Computed values

We ran PW6B95-D3(BJ)//ωB97X-D3(BJ) on an intermediate of the gas-phase reaction Al(CH3CH(CH3)O)(CH3)2 + Si(OH)3(Si(OH)3) → Al(Si(OH)3)(CH3)2 + Si(OH)3(OCH(CH3)2) (singlet, whose only reacting bonds are the old Al-O and the new Si-O; second reactant: a molecular model of an oxygen vacancy, which is an Si-Si bond; surface modeled: silica) (remark: not checked against measurements) and found that its ΔH(298 K) relative to separated reactants is -78.7 kJ/mol. We ran PBEsol + Boltzmann transport with a constant mean free path on Li1 Mg1 Pd1 Sn1 (F4̄3m, #216) (after r2SCAN structural relaxation) (remark: the same calculation in r2SCAN missed its lab check) and found that its 295 K ordinary Hall coeff. (low field, − for electrons, + for holes) is 2.48 ×10⁻¹⁰ m³/C. We ran a mean-field microkinetic model on optB88-vdW//rev-vdW-DF2 (worse than guessing on published processes) on thermal ALD of TaSi₂ on Si-terminated TaSi₂(101̄2) using Ta(N(CH₃)₂)5 followed by SiH₄ and then H₂ (doses: 10 Pa for 2 s then 100 Pa for 10 s then 100 Pa for 10 s, with 5 s purges) (remark: this model missed its lab check; the model has no sink for the precursor's carbon, so any that stays limits growth; saturation is unsure, as dense layers rebuild the surface; no growth of TaSi2, with solid SiC favoured; that may be false, as this functional puts deposition too far uphill) and found that its net Si gain per ALD cycle at a substrate temperature of 200 °C is 0.00 atoms/nm², its net Ta gain per ALD cycle at a substrate temperature of 200 °C is 0.00 atoms/nm², its net Si gain per ALD cycle at a substrate temperature of 300 °C is 0.00 atoms/nm² and its net Ta gain per ALD cycle at a substrate temperature of 300 °C is 0.00 atoms/nm². When TiO₂:Gd (rutile, 2 Gd_Ti + 1 V_O in 16 f.u.) (energetically most favorable arrangement found, stress-free (P1), referred to the ideal rutile cell with a ≤ b) is calculated with DFT (LDA) (remark: not checked against measurements; the rutile cell is partly reconstructed; the rutile cell can't hold a distortion that may lower it), the unit-cell dimension a is 4.590 Å, the lattice parameter b is 4.616 Å, the unit-cell dimension c is 3.023 Å, the volume per f.u. is 31.98 Å^3 and the largest absolute difference between a cell angle and 90° is 3.0 °. When SiCl4 adsorbed on fluorinated bixbyite In2O3(111), with 3.4 bridging F per nm² (coverage 0.56 per nm², intact) is calculated with r²SCAN+rVV10 (remark: not checked against measurements; at best metastable, as a reacted form is lower in r2SCAN+rVV10; a bond of the surface opens), the E_ad (negative values indicate attraction to the surface) is -1.08 eV. When the reaction Ag(NH3)* + NH3(g) → Ag(NH3)2* at a top Ag atom (originally bonded to 4 Cl) on AgCl(100) (A = 1.81 nm² per surface cell) is calculated with rev-vdW-DF2//r²SCAN+rVV10 (remark: not checked against measurements; a state is an ion pair, not a neutral adsorbed molecule; a state may be metastable; the whole slab distorted, so it may not be the real surface), the reaction energy of the ligand's uptake is -0.67 eV. We ran a collision-limit estimate on PBE0-D3(BJ) on the gas-phase reaction WOF4(NMe3) → WOF4 + NMe3 (remark: not checked against measurements) and found that its log10 of the upper-bound first-order rate constant (s⁻¹) in the high-pressure limit at 200 °C is 7.0, its log10 of the upper-bound first-order rate constant (s⁻¹) in the high-pressure limit at 300 °C is 8.9 and its log10 of the upper-bound first-order rate constant (s⁻¹) in the high-pressure limit at 400 °C is 10.3. We ran LAK on r²SCAN geometries on a Zn atom (neighbours O at 1.82, 1.91 and 1.98 Å; nearest metal Ga at 2.78 Å; 2.32 Å from the defect) at an O vacancy (charge +2; the missing O was bonded to 1 In, 1 Ga and 1 Zn; nearest metals Ga at 2.2 Å, In at 2.3 Å, Zn at 2.3 Å, Zn at 2.7 Å and Zn at 3.2 Å) in amorphous InGaZnO4 (cooled at 3 K/ps) (remark: such values missed their lab check; a learned potential made the glass) and found that its ⁶⁷Zn NQCC (C_Q) is 51.1 MHz and its quadrupolar asymmetry parameter η_Q is 0.61. When an O vacancy filled by one H in amorphous In-Ga-Zn oxide, In:Ga:Zn atomic ratio 2:1:1 (N = 3 sites, environment 1 In + 2 Ga, mean) is calculated with hybrid DFT (HSE06) (remark: a learned potential made the glass; not checked against measurements; leaves out levels buried in the valence band; some of its traps are shallow in r2SCAN, and may ionise in a larger cell), the occupied Kohn-Sham defect level with respect to the conduction band edge, charge -1 is -0.90 eV. We ran r²SCAN+rVV10 on wurtzite AlN with Sc on 16.7% of the cation sites, with the dopants filling whole columns along c (stress-free, Al40Sc8N48 cell) (remark: this method missed its lab check) and found that its ε∞ (E ⊥ c) is 4.61 and its electronic dielectric constant along [0001] is 4.79. When polar orthorhombic (Pca21) HfO2 with Cd on 6.25% of the cation sites and compensating vacancies on 3.12% of the O sites (stress-free, one quasi-random Hf30Cd2O62 cell, single domain, axis 1 the long one and 3 along the polarization as counted from fluorite) is calculated with DFT-PBEsol (remark: not checked against measurements), the elastic stiffness coefficient c11 (Voigt notation) is 357 GPa, the elastic stiffness coefficient c22 (Voigt notation) is 358 GPa, the elastic stiffness coefficient c33 (Voigt notation) is 364 GPa, the elastic stiffness coefficient c23 (Voigt notation) is 126 GPa, the elastic stiffness coefficient c13 (Voigt notation) is 119 GPa and the elastic stiffness coefficient c12 (Voigt notation) is 143 GPa. We ran HSE06 on r²SCAN geometries on an O atom (bonded to 2 Ga and 1 Zn; 3.43 Å from the defect) at interstitial H (charge -1; as H on metal; nearest metals Ga at 1.5 Å, Ga at 1.9 Å, Ga at 3.1 Å, Ga at 3.6 Å and In at 3.8 Å) in amorphous oxide with a metal composition of In:Ga:Zn = 2:3:1 (remark: such values missed their lab check; a learned potential made the glass; usually not the lowest form at this charge; includes a lasting rearrangement of the glass) and found that its oxygen-17 quadrupolar coupling C_Q is 5.30 MHz.